crystal  symmetry  functional  result
PtIrGe  F-43m  DFT (r2SCAN)  per-atom electron population of the occupied Ge(4p) states 2.8; normalized first moment of the occupied Ge 4p projected density of states about E_F -5.06 eV
GaRuNb  P63/mmc  DFT (r2SCAN)  per-atom electron population of the occupied Ga(4p) states 2.2; normalized first moment of the occupied Ga 4p projected density of states about E_F -3.21 eV
Al4InPd3La2  P-4m2  DFT (r2SCAN)  per-atom electron population of the occupied La(5d) states 2.1; normalized first moment of the occupied La 5d projected density of states about E_F -2.10 eV; per-atom electron population of the occupied La(4f) states 0.1; normalized first moment of the occupied La 4f projected density of states about E_F -1.66 eV; per-atom electron population of the occupied Pd(4d) states 9.3; normalized first moment of the occupied Pd 4d projected density of states about E_F -3.46 eV
GeSb4S7  P21/m  r2SCAN+rVV10  per-atom electron population of the occupied Ge(4s) states 1.9; barycentre of the filled part of the Ge 4s band referenced to the valence band edge E_v -6.27 eV; per-atom electron population of the occupied Ge(4p) states 1.9; per-atom electron population of the occupied Sb(5s) states 1.9; barycentre of the filled part of the Sb 5s band referenced to the valence band edge E_v -8.28 eV; per-atom electron population of the occupied Sb(5p) states 2.4
Pd4Sc4Y3  Immm  DFT (r2SCAN)  per-atom electron population of the occupied Y(4d) states 2.0; normalized first moment of the occupied Y 4d projected density of states about E_F -1.75 eV; per-atom electron population of the occupied Sc(3d) states 1.8; normalized first moment of the occupied Sc 3d projected density of states about E_F -1.60 eV; per-atom electron population of the occupied Pd(4d) states 9.3; normalized first moment of the occupied Pd 4d projected density of states about E_F -3.63 eV
Sn4PdNi2  R-3m  DFT (r2SCAN)  per-atom electron population of the occupied Ni(3d) states 8.9; normalized first moment of the occupied Ni 3d projected density of states about E_F -2.07 eV; per-atom electron population of the occupied Pd(4d) states 9.3; normalized first moment of the occupied Pd 4d projected density of states about E_F -3.47 eV; per-atom electron population of the occupied Sn(5s) states 1.5; normalized first moment of the occupied Sn 5s projected density of states about E_F -7.52 eV
LaYPd4In2  P-6m2  DFT (r2SCAN)  per-atom electron population of the occupied La(5d) states 2.0; normalized first moment of the occupied La 5d projected density of states about E_F -2.39 eV; per-atom electron population of the occupied La(4f) states 0.2; normalized first moment of the occupied La 4f projected density of states about E_F -2.31 eV; per-atom electron population of the occupied Y(4d) states 1.9; normalized first moment of the occupied Y 4d projected density of states about E_F -2.52 eV
YCe2Tl3S6  C2/m  r2SCAN+rVV10  per-atom electron population of the occupied Y(4d) states 1.7; per-atom electron population of the occupied S(3p) states 4.7; barycentre of the filled part of the S 3p band referenced to the valence band edge E_v -3.26 eV